Calculated properties

DFT-PBEsol predicts that orthorhombic GeSiC (Imm2) has a mean density of states in a window of roughly ±0.2 eV centred on E_F of 0.107 states/eV per atom.